Q: What does r2SCAN give for Sr3Pd6As4P2 [Immm]?
A: The ε1 at 633 nm is -0.13 and the imaginary relative permittivity (2nk) at 633 nm is 12.